DFT results

formula & system & functional & bond distance R(Si–F) [angstrom] & r(Si-OH) [angstrom] \\
\hline
[SiF$_2$(OH)$_2$]⁰(aq) & tetrahedral, singlet & B3LYP-D4/C-PCM with no outer waters & 1.599 & 1.606 \\